Computed values

Compound & System & Functional & Remark & Result \\
\hline
aminated m-HfO$_2$(001) with 3.8 bridging NH$_2$/nm² and 3.8 bridging OH/nm² & reaction HfCl4 → HfCl3* + Cl*, 1.06 nm² slab cell, gas phase at 10 Pa & transition-state theory on optB88-vdW//r2SCAN+rVV10 & r2SCAN+rVV10 missed its lab check on sticking probabilities; a lower path may exist; the product can fall back, so it assumes a further step that takes 1 s; the slab has a lower form; with estimated vibrations & log10 of the site-normalised net rate (s⁻¹) at 150 °C, parallel reactions not considered -6.4; log10 of the site-normalised net rate (s⁻¹) at 250 °C, parallel reactions not considered -4.9; log10 of the site-normalised net rate (s⁻¹) at 350 °C, parallel reactions not considered -4.2; log10 of the site-normalised net rate (s⁻¹) at 450 °C, parallel reactions not considered -3.7 \\
dried a-SiO$_2$ with strained, exposed Si sites and 1.4 free OH/nm² & reaction O-H* + Ru(tmm)(CO)3 → O-Ru(CO)3(tmm·H)* (Ru(tmm)(CO)3 = tricarbonyl(trimethylenemethane)ruthenium) at a full inhibitor layer of (dimethylamino)trimethylsilane (bound by SiMe3(NMe2) → SiC3H9* + C2H6N*; 0.7 per nm²), 1.45 nm² slab cell, gas phase at 10 Pa & transition-state theory on r2SCAN+rVV10 & not checked against measurements; one patch of a glass that a learned potential made; the product can fall back, so it assumes a further step that takes 1 s; the slab has a lower form; with estimated vibrations & log10 of the site-normalised net rate (s⁻¹) at 150 °C, parallel reactions not considered -6.7; log10 of the site-normalised net rate (s⁻¹) at 250 °C, parallel reactions not considered -7.3; log10 of the site-normalised net rate (s⁻¹) at 350 °C, parallel reactions not considered -8.3 \\
clean TiN(100) & reaction [C4H7O]* + Mo(CO)6 → [C4H7O]Mo(CO)5* + CO at a full inhibitor layer of butanal (bound by butanal → C4H7O* + ½ H2; 5.6 per nm²), less one molecule per cell,, 1.78 nm² slab cell, gas phase at 10 Pa & transition-state theory on r2SCAN+rVV10 & not checked against measurements; an unconfirmed saddle; with estimated vibrations & log10 of the site-normalised net rate (s⁻¹) at 150 °C, parallel reactions not considered -19.2; log10 of the site-normalised net rate (s⁻¹) at 250 °C, parallel reactions not considered -15.9; log10 of the site-normalised net rate (s⁻¹) at 350 °C, parallel reactions not considered -13.6 \\